Simulation summary

[ωB97M-V/C-PCM//B3LYP-D4] the aqueous cleavage of the Si-Si bond of Si(OH)3-SiH3 (a cluster model of silicon) by F⁻ with NH4⁺, 3 further explicit waters, etchant at 1 mol/L, its parts already together, associative path (remark: this method missed its lab check): Gibbs energy of the product complex relative to the separated reactants (25 °C) = -92.4 kJ/mol
[PBE0-D3(BJ)/SMD//B3LYP-D4] H2SO4-promoted Si–N hydrolysis of the silicon nitride model cluster Si(OH)3-N(SiH3)2 in water, 3 additional explicit water molecules, 1 M preassociated etchant, associative pathway (remark: this method missed its lab check): Gibbs energy of the product complex relative to the separated reactants (25 °C) = -5.5 kJ/mol
[r2SCAN-D4/SMD//B3LYP-D4] breaking of the silicon–silicon bond in Si(SiH3)(OH)2-SiH3 (a molecular model of silicon) by the F⁻ anion with the NH4⁺ cation in water, 3 additional explicit water molecules, 1 M preassociated etchant, associative pathway (remark: this method missed its lab check): Gibbs energy of the product complex relative to the separated reactants (25 °C) = -92.2 kJ/mol
[LC-ωPBE-D3(BJ)/SMD//B3LYP-D4] neutral aqueous hydrolysis of GeCl(OH)2–OGeH3 (a cluster mimicking GeO2) at the Ge–O bond, associative route in pure H₂O, 3 explicit waters in addition to the reactants (remark: this method missed its lab check): Gibbs energy of the product complex relative to the separated reactants (25 °C) = 15.6 kJ/mol
[ωB97M-V/C-PCM//B3LYP-D4] H3PO4-mediated In–N bond scission in the InN model cluster In(OH)2(H2O)-NHIn(OH)2(H2O) in water, 3 additional explicit water molecules, 1 M etchant, pathway in which the metal first binds the incoming group (remark: this method missed its lab check; includes the metal's uptake of water; the metal may hold too few waters; forms with a further bridge, which can be much lower, were left out): Gibbs energy of the product complex relative to the separated reactants (25 °C) = -60.7 kJ/mol
[PBE0-D3(BJ)/SMD//B3LYP-D4] reaction of HF with the indium silicate model compound In(OH)2(H2O)-OSi(OH)3 to break the In–O bond under aqueous conditions, 3 additional explicit water molecules, 1 M etchant, pathway in which the metal first binds the incoming group (remark: this method missed its lab check; includes the metal's uptake of water; the metal may hold too few waters; forms with a further bridge, which can be much lower, were left out): Gibbs energy of the product complex relative to the separated reactants (25 °C) = -34.9 kJ/mol
[LC-ωPBE-D3(BJ)/SMD//B3LYP-D4] aqueous cleavage of the Si-Si bond of Si(OH)-Si across the dimer of a nine-atom cage cut from Si(100) and capped with H (a cluster model of silicon) by F⁻, 3 added explicit waters, c(etchant) = 1 mol/L, along the associative path (remark: this method missed its lab check): Gibbs energy of the product complex relative to the separated reactants (25 °C) = -38.3 kJ/mol
[LC-ωPBE-D3(BJ)/SMD//B3LYP-D4] aqueous cleavage of the Ti-N bond of Ti(OOH)(OH)2-NHTi(OH)3 (a cluster model of titanium nitride in peroxide) by HF2⁻, 3 additional explicit water molecules, 1 M etchant, pathway in which the metal first binds the incoming group (remark: this method missed its lab check; includes the metal's uptake of water; the metal may hold too few waters; forms with a further bridge, which can be much lower, were left out): Gibbs energy of the product complex relative to the separated reactants (25 °C) = -78.0 kJ/mol
[ωB97M-V/SMD//B3LYP-D4] the aqueous oxidation of the Si-Si bond of SiH2-SiH2 in the ring SiH2(SiH2)3 (a cluster model of amorphous silicon) by HO2⁻, 3 further explicit waters, etchant at 1 mol/L, multistep oxidation (remark: this method missed its lab check): Gibbs energy of the product complex relative to the separated reactants (25 °C) = -538.0 kJ/mol
[ωB97M-V/SMD//B3LYP-D4] the aqueous cleavage of the Si-N bond of Si(OH)3-NHBH2 (a cluster model of SiBN) by HF with H3O⁺, 3 further explicit waters, etchant at 1 mol/L, its parts already together, associative path (remark: this method missed its lab check): Gibbs energy of the product complex relative to the separated reactants (25 °C) = -46.4 kJ/mol
[LC-ωPBE-D3(BJ)/SMD//B3LYP-D4] reaction of HF2⁻ with Si(OSiH3)3-GeH3 in water, breaking the Si–Ge bond (cluster model of native-oxide-covered SiGe), 3 added explicit waters, c(etchant) = 1 mol/L, along the associative path (remark: this method missed its lab check): Gibbs energy of the product complex relative to the separated reactants (25 °C) = -80.3 kJ/mol
[r2SCAN-D4/SMD//B3LYP-D4] aqueous Si(OH)2F-F + H2O reaction (Si-F cleavage), associative route in pure H₂O, 3 explicit waters in addition to the reactants (remark: this method missed its lab check): Gibbs energy of the product complex relative to the separated reactants (25 °C) = 14.2 kJ/mol
[r2SCAN-D4/SMD//B3LYP-D4] hydrolytic Si–N scission by liquid H2O in a SiF3-NHSiH3 cluster representing silicon nitride, associative route in pure H₂O, 3 explicit waters in addition to the reactants (remark: this method missed its lab check): Gibbs energy of the product complex relative to the separated reactants (25 °C) = -53.4 kJ/mol
[DLPNO-CCSD(T)/CBS//B3LYP-D4 plus ωB97M-V/SMD solvation] the aqueous cleavage of the Si-H bond of Si(SiH3)(NH2)(OH)-H (a cluster model of silicon with nitrogen) by HF2⁻, 3 further explicit waters, etchant at 1 mol/L, associative path (remark: this method missed its lab check): Gibbs energy of the product complex relative to the separated reactants (25 °C) = -100.5 kJ/mol
[DLPNO-CCSD(T)/CBS//B3LYP-D4 plus ωB97M-V/SMD solvation] the aqueous cleavage of the Si-O bond of Si(NH2)(OH)2-OSiH3 (a cluster model of silicon oxynitride) by HF2⁻, 3 further explicit waters, etchant at 1 mol/L, associative path (remark: this method missed its lab check): Gibbs energy of the product complex relative to the separated reactants (25 °C) = -18.1 kJ/mol
[PBE0-D3(BJ)/SMD//B3LYP-D4] the aqueous cleavage of the Sn-O bond of Sn(OH)3-OSn(OH)3 (a cluster model of SnO2) by HF2⁻ with NH4⁺, 3 further explicit waters, etchant at 1 mol/L, its parts already together, a path on which the metal first binds the new group (remark: this method missed its lab check; includes the metal's uptake of water; the metal may hold too few waters; forms with a further bridge, which can be much lower, were left out): Gibbs energy of the product complex relative to the separated reactants (25 °C) = -83.1 kJ/mol
[ωB97M-V/C-PCM//B3LYP-D4] aqueous cleavage of the In-O bond of In(OH)2(H2O)-OZn(OH)(H2O)2 (a cluster model of an oxide of In, Ga, Zn or Sn, such as IGZO or ITO) by HCl, with 3 extra waters treated explicitly, 1 mol L⁻¹ preassembled etchant, metal first coordinates the incoming group (remark: this method missed its lab check; includes the metal's uptake of water; the metal may hold too few waters; forms with a further bridge, which can be much lower, were left out): Gibbs energy of the product complex relative to the separated reactants (25 °C) = -65.2 kJ/mol
[ωB97M-V/C-PCM//B3LYP-D4] Sn–O bond cleavage in Sn(OH)3-OSn(OH)3 (SnO2 cluster model) by HO2⁻ in aqueous solution with the anion's O–O bond left intact, 3 additional explicit water molecules, 1 M etchant, pathway in which the metal first binds the incoming group (remark: this method missed its lab check; includes the metal's uptake of water; the metal may hold too few waters; forms with a further bridge, which can be much lower, were left out): Gibbs energy of the product complex relative to the separated reactants (25 °C) = -113.1 kJ/mol
[r2SCAN-D4/SMD//B3LYP-D4] Si–O bond cleavage in Si(OH)3-OAs(OH)2 (a cluster model of As-doped oxide) by HF2⁻ in aqueous solution, 3 added explicit waters, c(etchant) = 1 mol/L, along the associative path (remark: this method missed its lab check): Gibbs energy of the product complex relative to the separated reactants (25 °C) = -16.3 kJ/mol
[ωB97M-V/SMD//B3LYP-D4] the aqueous cleavage of the B-O bond of B(OH)F-OSi(OH)3 (a cluster model of borosilicate glass) by water, 3 further explicit waters, in pure water, associative path (remark: this method missed its lab check): Gibbs energy of the product complex relative to the separated reactants (25 °C) = 8.8 kJ/mol
[r2SCAN-D4/SMD//B3LYP-D4] hydrolytic Si–N scission by the acid H3O⁺(aq) in a Si(OH)2F-NHSiH3 cluster representing silicon nitride, 3 added explicit waters, c(etchant) = 1 mol/L, along the associative path (remark: this method missed its lab check): Gibbs energy of the product complex relative to the separated reactants (25 °C) = -33.8 kJ/mol
[r2SCAN-D4/SMD//B3LYP-D4] HF-mediated Y–O bond scission in the Y2O3 model cluster YCl2(H2O)-OY(OH)2(H2O) in water, 3 additional explicit water molecules, 1 M etchant, pathway in which the metal first binds the incoming group (remark: this method missed its lab check; includes the metal's uptake of water; the metal may hold too few waters; forms with a further bridge, which can be much lower, were left out): Gibbs energy of the product complex relative to the separated reactants (25 °C) = -95.9 kJ/mol
[r2SCAN-D4/SMD//B3LYP-D4] Si-Si bond cleavage in Si(OH)3-SiH3 (a cluster model of silicon) by OH⁻ in aqueous solution, 6 added explicit waters, c(etchant) = 1 mol/L, along the associative path (remark: this method missed its lab check): Gibbs energy of the product complex relative to the separated reactants (25 °C) = -124.3 kJ/mol
[PBE0-D3(BJ)/SMD//B3LYP-D4] the aqueous cleavage of the Si-Si bond of SiH3-SiH3 (a cluster model of silicon) by HCl, 3 further explicit waters, etchant at 1 mol/L, its parts already together, direct path with no adduct (remark: this method missed its lab check; a structure keeps a stray imaginary mode): Gibbs energy of the product complex relative to the separated reactants (25 °C) = -18.9 kJ/mol
[ωB97M-V/C-PCM//B3LYP-D4] HF-induced splitting of Si(OH)3-OSiH3 (SiO2 model cluster) at its Si–O bond with H3O⁺ as co-reactant under aqueous conditions, 3 additional explicit water molecules, 1 M preassociated etchant, associative pathway (remark: this method missed its lab check): Gibbs energy of the product complex relative to the separated reactants (25 °C) = 13.9 kJ/mol
[r2SCAN-D4/SMD//B3LYP-D4] Si-Si cleavage reaction between F⁻(aq) and the Si(SiH3)2(OH)-SiH3 cluster model of silicon, no further explicit waters, etchant at 1 mol/L, associative path (remark: this method missed its lab check; with so few waters the separated reactants lie too high, so the etchant seems too reactive): Gibbs energy of the product complex relative to the separated reactants (25 °C) = -112.3 kJ/mol
[DLPNO-CCSD(T)/CBS//B3LYP-D4 plus ωB97M-V/SMD solvation] Si nitride Si-N bond cleavage by OH⁻ (Si(OH)3-NHSiH3 cluster, aqueous phase), 3 added explicit waters, c(etchant) = 1 mol/L, along the associative path (remark: this method missed its lab check): Gibbs energy of the product complex relative to the separated reactants (25 °C) = -35.2 kJ/mol
[LC-ωPBE-D3(BJ)/SMD//B3LYP-D4] the aqueous cleavage of the Ge-O bond of Ge(OH)3-OH by HF2⁻, 3 further explicit waters, etchant at 1 mol/L, associative path (remark: this method missed its lab check): Gibbs energy of the product complex relative to the separated reactants (25 °C) = -2.8 kJ/mol
[ωB97M-V/SMD//B3LYP-D4] wet-etch step in which aqueous HF2⁻ cleaves the Si-Si dimer bond of Si(OH)-Si on the H-capped nine-atom Si(100) cage representing silicon, 3 added explicit waters, c(etchant) = 1 mol/L, along the associative path (remark: this method missed its lab check): Gibbs energy of the product complex relative to the separated reactants (25 °C) = -78.6 kJ/mol
[r2SCAN-D4/SMD//B3LYP-D4] Si–N bond cleavage in Si(NH2)2F-NHSiH3 (a silicon nitride cluster model) by HF2⁻ with NH4⁺ in aqueous solution, 3 additional explicit water molecules, 1 M preassociated etchant, associative pathway (remark: this method missed its lab check): Gibbs energy of the product complex relative to the separated reactants (25 °C) = -110.3 kJ/mol
[LC-ωPBE-D3(BJ)/SMD//B3LYP-D4] Si–N bond-breaking reaction between HF and Si(NH2)2F-NHSiH3 (silicon nitride in the cluster approximation) under aqueous conditions, 6 added explicit waters, c(etchant) = 1 mol/L, along the associative path (remark: this method missed its lab check): Gibbs energy of the product complex relative to the separated reactants (25 °C) = -104.2 kJ/mol
[ωB97M-V/SMD//B3LYP-D4] the aqueous cleavage of the Ta-O bond of TaO(OH)2-OTaO(OH)2 (a cluster model of Ta2O5) by NH2OH (by its O), 3 further explicit waters, etchant at 1 mol/L, a path on which the metal first binds the new group (remark: this method missed its lab check; includes the metal's uptake of water; the metal may hold too few waters; forms with a further bridge, which can be much lower, were left out): Gibbs energy of the product complex relative to the separated reactants (25 °C) = -30.7 kJ/mol